HSE06-D3(BJ)//r²SCAN+rVV10 run on hydroxylated m-ZrO2(-111) with 4.5 bridging OH/nm², reaction MoCp2H2 → MoH(C5H5)2* + H* (MoCp2H2 = bis(cyclopentadienyl)dihydridomolybdenum), surface cell area 1.33 nm² (remark: r2SCAN+rVV10 missed its lab check on barriers) finished: apparent activation energy relative to the separated reactants = 1.25 eV
RPBE//r²SCAN+rVV10 run on amorphous SiO2 with a surface Si-CH3 density of 4.1 nm⁻², etch step (*O)3Si(CH3) + HF(g) → (*O)3SiF + CH4(g) (HF replacing CH3), Si site with initial Si-O bond lengths of 1.61, 1.64 and 1.66 Å and Si-C of 1.84 Å, cleavage of the 1.84 Å bond, 1.45 nm² surface cell (remark: not checked against measurements; may include the release of crowding strain; one patch of a glass that a learned potential made; one site of one small amorphous model) finished: relative energy of the separated products (separated reactants = 0) = -1.69 eV, adsorbed product complex energy with respect to the isolated reactants = -1.60 eV, desorption energy E_des of the volatile product = -0.09 eV
LAK on r²SCAN geometries run on amorphous InGaZnO4 of low density (5.53 g/cm³), O atom (bonded to 2 In and 2 Zn; 3.04 Å from the defect) at an O vacancy holding two H (charge 0; as two H on metals; the missing O was bonded to 1 In and 2 Ga; nearest metals Ga at 1.6 Å, In at 2.2 Å, Ga at 2.5 Å, Zn at 2.9 Å and Ga at 3.6 Å) (remark: such values missed their lab check; a learned potential made the glass) finished: C_Q (e²qQ/h) of ¹⁷O = -4.29 MHz
HSE06 ΔSCF run on HfSiO4 on (001) silicon, O atom (bonded to 2 Si at 1.65 to 1.70 Å and 1 Hf at 2.18 Å; 4.4 Å into the amorphous HfSiO4 from the interface) in a stack (remark: atoms' shifts narrowly missed their lab check; one small model of the interface) finished: O 1s binding energy shift relative to the average inside the amorphous HfSiO4 = 1.65 eV
ωB97M-V//ωB97X-D3(BJ) run on gaseous B(NH3), name: ammineboron (remark: not checked against measurements; the neutral has a lower form) finished: first vertical ionization energy = 5.84 eV, adiabatic ionization energy = 5.77 eV, adiabatic electron affinity for forming the anion as weakly bound fragments = 3.75 eV
PBE0-D3(BJ)//ωB97X-D3(BJ) run on gaseous ZrF(OH), name: fluoro(hydroxo)zirconium (remark: not checked against measurements; a ground state's spin is unsure) finished: adiabatic ionization energy = 6.67 eV, electron affinity (vertical) = 0.64 eV, electron affinity E(optimized neutral) − E(optimized anion) = 0.67 eV
r²SCAN+rVV10 run on low-k organosilicate glass (SiCOH) with a 1:3 CH3:Si ratio (Si30C10O55H30 supercell), reaction Si-CH3 + NH3 → Si-NH2 + CH4 of one molecule with one Si-CH3 bond, a single typical 1.83 Å bond between the attacked Si (bound to 3 O, 1 C) and the leaving C (bound to 3 H, 1 Si, angles to the bond 109°, 111°, 112°) (remark: the glass is a bond-switching model) finished: ZPVE contribution to the reactant-complex energy (w.r.t. the infinitely separated molecule and glass) = 0.05 eV, change in zero-point energy from the isolated gas molecule and empty glass to the transition state = -0.05 eV, reaction zero-point correction ΔZPE (vs. free gas and empty glass, by-product outgassed) = -0.01 eV
non-spin-polarized r²SCAN+rVV10//rev-vdW-DF2 in VASP run on surface reaction SiClF(a) → SiCl(a) + F(a) over CoSi2(111) (remark: the same calculation in rev-vdW-DF2 missed its lab check; these minima needn't be the lowest) finished: forward Eb with the local minimum just ahead of the TS on the path as initial state = 1.010 eV, ETS − E(local minimum just after the TS) = 0.232 eV
RPBE//rev-vdW-DF2 run on AlH2(Me-amd) adsorbed on Ru(0001), Me-amd: N,N'-dimethylacetamidinate (remark: the same calculation in rev-vdW-DF2 missed its lab check on binding energies; some starts fell apart, so it may be short-lived) finished: harmonic Gibbs free energy of adsorption at 10 Pa and 200 °C = -1.29 eV, harmonic Gibbs free energy of adsorption at 10 Pa and 300 °C = -1.02 eV, harmonic Gibbs free energy of adsorption at 10 Pa and 400 °C = -0.76 eV
TASK on r²SCAN geometries run on Sn-doped SiGe (F-43m, 7.3×10²⁰ cm⁻³, 3.12% of Si sites substituted), neutral dopants arranged periodically in an ordered alloy, fixed undoped r2SCAN cell, without spin-orbit interaction (remark: not checked against measurements) finished: impurity scattering potential for electrons (rms matrix element times cell volume) at q = 0.57 Å⁻¹ and 0.04 eV from the conduction band edge = 31 eV Å³
DD-r²SCAN run on diamond (carbon), Ru at a substitutional site, most stable geometry for each charge state finished: relaxation volume ΔV_rel of the -1 charge state, Fermi energy at the valence band edge = 12.8 Å^3, relaxation volume of the defect with charge -1, electron chemical potential at the CBM = 12.0 Å^3, ∂E^f/∂ε_biax, (001) plane, tensile ε > 0, q = -1, EF = VBM = -670 meV/%, lowest slope of formation energy vs. tensile strain among defect orientations, uniaxial stress along [110], charge -1, Fermi level at the valence band maximum = -360 meV/%, formation energy change per unit tensile strain under [110] uniaxial stress, highest value over orientations, q = -1, EF at the valence band maximum = -304 meV/%
r²SCAN+rVV10 on rev-vdW-DF2 geometries run on clean monoclinic HfO2(-111), ordered monolayer of the sulfonic acid C18H38O3S (R-SO3H → RSO3* + H*, R = octadecyl, H* on a surface anion), 1-molecule cell, 2.29 molecules/nm² (remark: not checked against measurements) finished: energy change per molecule on reaction of the gas with the uncoated surface (negative if energy is released) = -4.95 eV
r2SCAN run on indium gallium oxide (amorphous, 3 In per 1 Ga), O atom (bonded to 2 In and 1 Ga; 3.60 Å from the defect) at an O vacancy (charge 0; the missing O was bonded to 4 In; nearest metals In at 1.9 Å, In at 2.1 Å, In at 2.3 Å, In at 3.0 Å and Ga at 3.2 Å) (remark: not checked against measurements; a learned potential made the glass; it may ionize in a larger cell; with the core hole its sign may differ) finished: initial-state O 1s core-level binding energy shift relative to the O average in the defect-free film = -0.29 eV, initial-state O 1s core-level binding energy shift relative to the same atom in the defect-free structure = 0.01 eV
rev-vdW-DF2 run on reaction Ir(C2H4)(Cp)* → Ir(Cp)* + C2H4* on Ir(111) (remark: the barrier may be far too high, as the path may not begin at the reactant's lowest pose) finished: Ir-C bond length in the transition state (breaking bond) = 2.56 Å, TS imaginary mode frequency with a frozen slab (absolute value) = 470 1/cm, net adsorbate charge at the transition state from Bader analysis = 0.13 e, ZPVE correction to the forward barrier height = -0.07 eV
r²SCAN+rVV10//rev-vdW-DF2 run on the reaction AlH(CH3)F* → Al(CH3)F* + H* on Al-terminated Al3Ta(110) (remark: this method puts whole depositions too far uphill) finished: energy change of the surface reaction, each species adsorbed on its own = 0.71 eV
CCSD(T)//PBE0-D3(BJ) run on gas-phase reaction Y(OEt)3 → Y(OH)(OEt)2 + C2H4 (remark: not checked against measurements) finished: ΔH^‡(298 K), single step = 280.5 kJ mol⁻¹